Computed values

At the r²SCAN+rVV10 level, Ag<sub>2</sub>BaGeTeSe<sub>3</sub> [P1] shows an abs(C<sub>Q</sub>) for Ge of 6.20 MHz, a maximum germanium nuclear quadrupole resonance (NQR) frequency of 0.982 MHz, an electric field gradient (EFG) V<sub>zz</sub> at tellurium nuclei of 44.6 ×10²¹ V/m² and an EFG asymmetry parameter η at the Te site of 0.70. At the DFT-r2SCAN level, MgTi2Rh3 [P4/mmm] shows an abs(C<sub>Q</sub>) for Ti of 6.74 MHz and a maximum titanium nuclear quadrupole resonance (NQR) frequency of 1.44 MHz.